Sn3S2TeSe3, sheet by PET-OMat-S (machine-learned potential) (remark: doubtful: the cell and its end members may not have kept one structure) -> mixing energy relative to isostructural Sn3S2Se4 and Sn3S2Te4 sheets 8.298 meV per atom
Sn3S2Te2Se2, sheet by DFT-PBEsol (remark: doubtful: the cell and its end members may not have kept one structure) -> mixing energy relative to isostructural Sn3S2Se4 and Sn3S2Te4 sheets -8.441 meV per atom
Sn3S2Te3Se, sheet by PBE+D3 (remark: doubtful: it includes the strain energy of another functional's geometry) -> mixing energy relative to isostructural Sn3S2Se4 and Sn3S2Te4 sheets -6.296 meV per atom